DFT results

Compound  Space group  Case  Functional  Remark  Result
(10-10)-oriented GaNiPtSc surface  P6_3mc  7.2 Å thick film  DFT-r2SCAN  -  electron work function 4.0 eV
Mg14ZnSi  P-6m2  -  DFT-r2SCAN  -  density of states N(E) averaged over approximately EF ± 0.4 eV 0.375 states/eV per atom
IrRh2VY2  C2/m  -  optPBE-vdW  -  calculated band gap 0.0 eV
ScTiIr  P31m  -  DFT-PBEsol  -  density of states N(E) averaged over approximately EF ± 0.4 eV 1.062 states/eV per atom
S4SnW  Pmmn  freestanding sheet, 3-layer stack  r2SCAN+rVV10+SOC  -  cleavage energy Ecl 0.4 J/m2
Ba2Pt2Al  R-3m  (10-10) surface, 3.8 Å film  DFT-r2SCAN  doubtful: the cells may differ in a second way, such as a distortion that only some of them made, so their differences needn't come from the stated change  electron work function 2.4 eV
N2ScY  C2  neutral vacancy on the nitrogen sublattice (V_N) (site 1 of 3), 36-atom supercell, elemental reference states  PET-OMat-S+D3(BJ) (machine-learned potential)  -  E_form 3.7 eV
Si5C  Cmc21  O substituting for C, 1 in 6  OFR2  -  density of states N(E) averaged over approximately EF ± 0.4 eV 0.097 states/eV per atom
(100)-oriented GaNbZr surface  I4/mmm  7.6 Å thick film  DFT-PBEsol  -  electron work function 3.8 eV
In2GaAlSe6  C2/c  (001) surface, 10.5 Å film  DFT-PBEsol  -  electron affinity χ 4.7 eV
CsKO  C2/m  (001) surface, 20.3 Å film  HISS+SOC  -  calculated band gap 1.8 eV
Y3Sc2AlN6  C2/m  (010) surface, 9.8 Å film  HISS  -  calculated band gap 2.2 eV
OTi6  P-31c  selenium-for-oxygen substitution (Se_O), 1/6 substitution  SOGGA  doubtful: it includes the strain energy of another functional's geometry  energy of substitution 5.3 eV
(10-10)-oriented Co3Fe2Ge surface  P-3m1  10.3 Å thick film  PBEsol+DMFT  -  largest paramagnetic-state d-shell local moment at long times 2.654 μB; largest instantaneous d-electron local moment 2.814 μB
Na3MoCl6 (sodium hexachloromolybdate(III))  P-31c  chromium-for-molybdenum substitution (Cr_Mo), 1/4 substitution  r2SCAN+rVV10  -  total spin moment ms of the cell 12 μB; maximum site-projected spin moment 2.831 μB
(001)-oriented CrN3Sr2 surface  P-1  6.0 Å thick film  DFT-r2SCAN  -  calculated band gap 1.6 eV
Au4CoCu3In4  P2/m  -  DFT-PBEsol  -  average volume per atom 18 Å³/atom
C2SiV4  Cmcm  antimony-for-silicon substitution (Sb_Si), 1/6 substitution  DFT-HSE06  -  density of states N(E) averaged over approximately EF ± 0.4 eV 0.421 states/eV per atom
AgPd2Sn  Fm-3m  -  HSE12  -  calculated band gap 0.0 eV
Ba2LaO6Ta  R-3  -  GW (G0W0@PBE)  -  calculated largest Eg near the Fermi energy 5.018 eV; calculated electronic gap between occupied and empty levels 5.018 eV
Li2Na2O4Ru  C2/m  mercury-for-lithium substitution (Hg_Li), 1/6 substitution  optPBE-vdW  not the ground state  total spin moment ms of the cell 6.952 μB; maximum site-projected spin moment 1.593 μB
Cd3Mg3S2Te4  P1  bismuth-for-tellurium substitution (Bi_Te) (site 3 of 4), 1/12 substitution  DFT-HSE06  doubtful: it includes the strain energy of another functional's geometry  energy of substitution 2.6 eV
IrTa4  I4/m  -  optB86b-vdW  -  density of states N(E) averaged over approximately EF ± 0.2 eV 0.602 states/eV per atom
(100)-oriented Cu2FeRh surface  I-4m2  5.5 Å thick film  DFT-r2SCAN  -  density of states N(E) averaged over approximately EF ± 0.2 eV 0.659 states/eV per atom; spin polarization near the Fermi level -54.37 %; maximum site-projected spin moment 3.436 μB